| Crystal | Theory | Energy referenced to the starting point [eV] |
|---|---|---|
| Si: silicon with 5 H added, structure 699ff2 | r2SCAN meta-GGA | -0.46 |
| HfO2: polar orthorhombic HfO2 with 2 La and 2 H added, and 2 Hf and 1 O removed, in charge state −2, structure d4f65c | r2SCAN meta-GGA | -5.27 |